[MS-PBEl] TiAl3-type InPd₃, lutetium substituting for palladium (LuPd) (site 1 of 2), with 6.67% lutetium: N(E) within ~0.4 eV of E_F = 0.391 states/eV per atom
[DFT-r2SCAN] FeCo2S4 (space group I41/amd), neutral S vacancy, 28-atom cell, from the pure elements (remark: doubtful: the cells may be in different spin or electronic states, so their differences needn't come from the stated change): energy of formation = 0.25 eV
[DFT-HSE06] Ag2HgGeSe4 (space group I-42m), (100) surface, 14.7 Å film (remark: doubtful: it includes the strain energy of another functional's geometry): E_surf = 0.36 J/m^2
[DFT-HSE06] triclinic Cs₂GeSe₄ (space group #2), neutral xenon interstitial defect (Xeᵢ), 28-atom supercell, referenced to the pure elements (remark: doubtful: it includes the strain energy of another functional's geometry): energy of formation = 1.37 eV
[HSEsol] Pd13Ag3 (space group Amm2), Li substituting for Pd (site 5 of 7), 1 in 26: N(E) within ~0.4 eV of E_F = 0.909 states/eV per atom
[TASK] tetragonal AlIr₂NbSr (space group #119): N(E) within ~0.4 eV of E_F = 0.730 states/eV per atom
[SOGGA] tetragonal ZnCaBa(110) surface (space group #123), film thickness 8.2 Å: electron work function = 2.64 eV
[MS1] hexagonal Cu₃LaGe₂ (space group #194), silicon substituting for germanium (SiGe), 1/12 substitution: N(E) within ~0.4 eV of E_F = 0.379 states/eV per atom
[r2SCAN-L] tetragonal CuW₄Ta₅ (space group #123): theoretical band gap E_g = 0.00 eV
[rVV10] monoclinic PtSn₂TiS₈ (space group #10), neutral sulfur antisite on the tin site (SSn) (site 1 of 2), 24-atom supercell, referenced to the pure elements: energy of formation = 2.58 eV
[DFT-r2SCAN] monoclinic TaKO₃ (space group #12), hafnium substituting for tantalum (HfTa), 1/6 substitution (remark: doubtful: two programs disagree under PBEsol): substitutional energy = 1.08 eV
[DFT-PBEsol] tetragonal Zn₆TiMg (space group #123), neutral magnesium antisite on the titanium site (MgTi), 32-atom supercell, referenced to the pure elements: energy of formation = 0.66 eV
[N12] tetragonal MoHfO₄ (space group #141) (remark: doubtful: it includes the strain energy of another functional's geometry): formation enthalpy = -2.50 eV/atom
[r2SCAN+rVV10+SOC] tetragonal ordered Hf₀.₅Zr₀.₅TaGe (space group #107): N(E) within ~0.4 eV of E_F = 0.449 states/eV per atom
[DFT-PBEsol] FeIr2Pd (space group R-3m), (11-20) surface, 8.1 Å film: N(E) within ~0.2 eV of E_F = 1.215 states/eV per atom, spin polarisation near the Fermi level = 2.88 %, highest spin magnetic moment among all atomic sites = 2.829 μB
[PBEsol+DMFT] trigonal Mn₂SrF₆(101̄1) surface (space group #162), film thickness 10.5 Å: largest paramagnetic-state d-shell local moment at long times = 4.920 μB, maximum instantaneous local moment of a d shell = 4.928 μB
[DFT-r2SCAN] monoclinic Ga₃Ag₃Ca (space group #11) (remark: doubtful: it includes the strain energy of another functional's geometry): formation enthalpy = -0.22 eV/atom
[DFT-HSE06] Ti2NbZn (space group I4/mmm), (100) surface, 7.9 Å film: electron work function = 4.11 eV
[SOGGA] orthorhombic Pt₅PdW₂ (space group #21): formation enthalpy = -0.26 eV/atom
[DFT-PBEsol] monoclinic GaIn₆PAs₆ (space group #8), tin substituting for arsenic (SnAs) (site 2 of 6), 1/18 substitution: substitutional energy = 1.33 eV
[DFT-PBEsol] orthorhombic PtMgSi (space group #62): N(E) within ~0.4 eV of E_F = 0.303 states/eV per atom
[r2SCAN+D3(BJ)-ATM] TaVW4Mo2 (space group P-4m2), neutral W-on-Mo antisite, 32-atom cell: N(E) within ~0.4 eV of E_F = 0.426 states/eV per atom
[DFT-HSE06] orthorhombic ordered Cs₀.₆Li₀.₄Br (space group #44), neutral bromine monovacancy (VBr) (14-fold site), calculated in a cell of 30 atoms: mean outward relaxation of the nearest neighbours around the defect = 0.013 angstrom, largest displacement of a host atom = 0.049 angstrom
[r2SCAN+SOC] tetragonal ULi₄O₅(110) surface (space group #87), film thickness 4.7 Å (remark: doubtful: it includes the strain energy of another functional's geometry): E_surf = 0.64 J/m^2
[DFT (LDA)] C15 NbCr2 (space group Fd-3m), Pd substituting for Cr, 1 in 16 (remark: doubtful: it includes the strain energy of another functional's geometry): substitutional energy = 0.21 eV
[DFT-PBEsol] YTlSSe (space group P63mc): elastic modulus C13 = 30.22 GPa, elastic modulus C33 = 83.51 GPa, elastic modulus C44 = 25.18 GPa, ν_VRH = 0.271, aggregate compressional wave velocity V_P = 3.554 km s⁻¹, v_t (polycrystal) = 1.993 km s⁻¹
[DFT-PBEsol] rhombohedral BiInK₂Cl₆ (space group #146), neutral potassium interstitial (Kᵢ), calculated in a cell of 30 atoms: cell spin magnetic moment = 1 μB, highest spin magnetic moment among all atomic sites = 0.340 μB
[DFT-r2SCAN] Ca6Ge2O (space group P21/c): unit cell dimension a = 6.782 angstrom, b-axis lattice constant = 6.906 angstrom, c-axis length = 11.78 angstrom
[optB88-vdW] orthorhombic Ta₂Sr₂O₇ (space group #63), yttrium substituting for strontium (YSr) (12-fold site), 1/8 substitution (remark: doubtful: it includes the strain energy of another functional's geometry): substitutional energy = 0.71 eV
[DFT-r2SCAN] tetragonal Cd₂SePo (space group #122): density = 6.392 g/cm³, average nearest-neighbor distance ⟨d_NN⟩ = 2.732 angstrom, unit cell dimension a = 6.445 angstrom, c-axis length = 12.83 angstrom, average bond length from Se to its 4 closest atoms = 2.673 angstrom
[DFT-r2SCAN] cubic AuCo₄Ti (space group #216), vanadium substituting for titanium, 1/4 substitution (remark: doubtful): substitutional energy = 0.84 eV
[DFT (LDA)] NaFeH3 (space group P63/mmc), Cr substituting for Fe, 1 in 6: N(E) within ~0.4 eV of E_F = 0.344 states/eV per atom, spin polarisation near the Fermi level = -59.07 %, cell spin magnetic moment = 10.19 μB, highest spin magnetic moment among all atomic sites = 2.708 μB